tetragonal CuN<sub>3</sub> in I4<sub>1</sub>/a, no. 88 by OFR2 -> volume per atom 11.4 Å³ per atom